First-principles data

At the G₀W₀@r2SCAN level, LiAcBi (space group P4/nmm) (start: r²SCAN) shows a G0W0 electron lifetime at 2 eV of 5.3 fs, an inelastic mean free path (IMFP) of 2 eV electrons from G₀W₀ of 2.5 nm, a quasihole lifetime at 2 eV from one-shot GW of 14.2 fs, a hole λ_inel (2 eV, G₀W₀) of 3.9 nm and an inelastic mean free path (IMFP) of 5 eV electrons from G₀W₀ of 0.5 nm. According to DFT-r2SCAN, the (001) face of SiTeS (space group P-1) has an ionization potential of 5.91 eV. At the r2SCAN, for the best-conducting or the mean polarisation level, Rh2ZrSi (space group Cmcm) (remark: above a zero of ε1 at 0.95 eV that is too damped to count) shows an energy of the lowest-lying plasmon mode for the most conducting or the mean polarization of 20.37 eV. According to DFT-r2SCAN, TaNb4C5 (space group Immm) has a shear modulus G of 217 GPa and an elastic modulus (E) of 530 GPa. According to HSE06+D3, In8Se (space group I4/mmm) has a ΔE_f of -0.05 eV/atom. According to DFT-r2SCAN, ZrNi4Ge2 (space group P42/mnm) has a cell volume per atom of 13.2 Å³/atom. At the DFT-r2SCAN level, spinel CdIn2O4 (space group Fd-3m) shows a density ρ of 6.93 g cm⁻³, a formation energy with respect to competing phases of -17 meV/atom and a cohesive energy of the solid of 4.16 eV/atom. In experiments on it, the density is 6.92 g/cm³ (spinel, powder). At the Boltzmann equation in r2SCAN level, wurtzite magnesium telluride shows a r2SCAN BTE coherent share of κ_lat at 300 K of 0.18 %, a κ_L anisotropy (max/min) at 300 K from the r²SCAN phonon BTE of 1.22, a κ_lat along the lowest-conductivity axis (T = 300 K, BTE, r²SCAN) of 15.12 W/mK, a mode-averaged phonon linewidth normalized by frequency at 300 K with the r2SCAN meta-GGA of 0.9 % and a mean κ_lat at T = 300 K obtained by solving the phonon Boltzmann equation with r2SCAN force constants of 16.23 W/mK. According to r2SCAN+U+rVV10, Cu3(SeO3)2F2 (space group C2/m) has a calculated bandgap energy of 2.24 eV. At the DFT-HSE06 level, Hg4ZnS5 (space group R3m) (temperature: 300) shows a BTE-calculated κ_latt in the direction of easiest heat flow at 300 K (DFT-HSE06) of 1.35 W/mK, a mean phonon thermal conductivity κ_ph at 300 K for isotopically pure material (Boltzmann transport, HSE06) of 1.19 W/mK, a τ_4ph⁻¹/τ_tot⁻¹ for heat-carrying phonons at T = 300 K (HSE06, Boltzmann equation) of 39.0 %, a Λ at κ_cum/κ_L = 0.5 (HSE06 phonon BTE, 300 K) of 29.2 nm, a lattice contribution to the a-axis thermal conductivity at 300 K (HSE06 + BTE) of 1.35 W/mK and a κ_L along b at 300 K (BTE, HSE06) of 1.35 W/mK. At the r2SCAN+rVV10 level, NaSn2P2 (space group R-3m) shows a spin polarization of the current (negative for minority spin) of 0.00 %, a root-mean-square band velocity at E_F of 4.78 10⁵ m/s, a smallest principal plasma frequency of 1.71 eV, a ρ_0λ of 36.6 10⁻¹⁶ Ω m², a best-axis ρλ product of 29.5 10⁻¹⁶ Ω m² and a resistivity scaling figure of merit ρ_0 × λ (worst axis) of 70.8 10⁻¹⁶ Ω m². According to r2SCAN+rVV10, RbSnS3 (space group P-1) has a ΔE_f of -0.84 eV/atom. According to AMSET without the carriers' screening of phonons (r2SCAN's bands fitted to HSE06's, with spin-orbit coupling), K2PtO2 (space group Immm) has an AMSET hole drift mobility at T = 600 K of 1 cm²/Vs, a maximum p-type power factor at 600 K from AMSET of 3.4 μW/(cm K²), a p-type Seebeck coefficient S (10¹⁹ cm⁻³, 600 K, AMSET) of 537 uV/K, a dimensionless figure of merit at 600 K, optimized over hole concentration, for an assumed phonon thermal conductivity of 0.18, a second-best-axis μ_p at 600 K computed with AMSET of 1 cm²/Vs and a 1/τ_POP (holes, pure crystal, 600 K) of 748.9 per ps. According to DFT-HSE06, Sr2CdWO6 (space group P21/c) has a ΔE_f of -2.42 eV/atom. At the DFT-r2SCAN level, LiPd6Te (space group I4/mmm) shows a ΔE_f of -0.30 eV/atom. At the DD-r2SCANH with spin-orbit coupling level, Sr3AlSb3 (space group Cmce) shows a minimum direct energy gap less the fundamental gap with the dielectric-dependent hybrid DD-r²SCANH of 0.00 eV. At the r2SCAN+rVV10, for the best-conducting or the mean polarisation level, Hf3ZrN (space group Cm) (remark: above a zero of ε1 at 1.86 eV that is too damped to count) shows an energy of the lowest-lying plasmon mode for the most conducting or the mean polarization of 16.41 eV. At the DFT-r2SCAN level, Y2SO6 (space group P212121) shows a ΔE_f of -2.61 eV/atom. At the Boltzmann equation in r2SCAN+U level, CaMn2SnO6 (space group P21) (temperature: 300) shows a mean relative phonon linewidth at 300 K (BTE, r2SCAN+U) of 2.20 % and a κ_C/(κ_P + κ_C) at T = 300 K (r2SCAN+U phonon BTE) of 14.00 %. According to AMSET (on r2SCAN's bands), K2NiF4-type Ba2ZrO4 has an electron mobility in the photodiode of 34.2 cm²/Vs and a μ_h (photodiode) of 4.8 cm²/Vs. According to DFT-r2SCAN, the (11-21) surface of ThPtSi (space group P-6m2) has a specific surface energy of 1.56 J/m^2. At the r2SCAN+U, with HSE06's ε∞ level, Fe2WO6 (space group P42/mnm) shows a low-frequency dielectric constant of 44.1. At the MPB, on r2SCAN+rVV10 with the gap of HSE06 level, Zn2SiTe4 (space group I-4) (remark: the shortest wavelength that was tried) shows a short-wavelength limit of anomalous group-velocity dispersion in a waveguide of 858 nm. At the strained cells' levels (r2SCAN, without spin-orbit coupling) level, HgZnTe2 (space group I-42d) shows a hole deformation potential Ξ_h of 2.8 eV. According to DFT-HSE06, CoNbO4 (space group I41md) has a calculated bandgap energy of 3.31 eV. At the anisotropic Eliashberg theory in r2SCAN level, Nb3SiC (space group Cmcm) shows an anisotropic Eliashberg T_c (r2SCAN, with any spin-orbit correction) of 1.3 K. At the a fit to the RPA's screening (on r2SCAN's bands) level, MgAl2GeN4 (space group Pmn21) shows an inverse screening length of 1.38 Å⁻¹. According to r2SCAN+rVV10, Cu2MgSnTe4 (space group I-4) (temperature: 300) has a lattice thermal conductivity along the c axis at 300 K (BTE, r2SCAN) of 6.30 W/mK. At the DFT-r2SCAN level, CaNi3Cu2 (space group P6/mmm) (remark: the magnetic order is undecided) shows a highest magnetic moment on any atom of 0.23 Bohr magnetons, a volume magnetization μ_0M of 0.09 T, a magnitude of the spin polarisation P at the Fermi energy of 43 % and an energy of the lowest non-ferromagnetic order relative to the ferromagnetic state of 0.0 meV per magnetic atom. According to AMSET without the carriers' screening of phonons (r2SCAN's bands fitted to HSE06's, with spin-orbit coupling), AgCuAl2S4 (space group I-4) (temperature: 600, bands: hse06, carriers: holes, doping: 19) has a p-type Seebeck coefficient S (10¹⁹ cm⁻³, 600 K, AMSET) of 559 uV/K, a maximum p-type power factor at 600 K from AMSET of 6.6 μW/(cm K²), an AMSET best-axis power factor S²σ at optimal hole doping at 600 K of 6.8 μW/(cm K²), a best-to-worst-axis S²σ ratio at 600 K from AMSET, at the hole concentration that maximises the best-axis S²σ of 1.1 and a dimensionless figure of merit at 600 K, optimized over hole concentration, for an assumed phonon thermal conductivity of 0.33. At the DFT-r2SCAN level, the (30-1) face of Fe7Ni3 (space group C2/m) shows a vacuum work function of 4.79 eV. At the r2SCAN, with independent particles level, VMo2O6 (space group P42/mnm) (gap: HSE06, wavelength: 193, period: 100, width: 30, height: 150) shows a refractive index n of the film at 193 nm of 1.72 and an extinction coefficient k of the film at 193 nm of 1.01.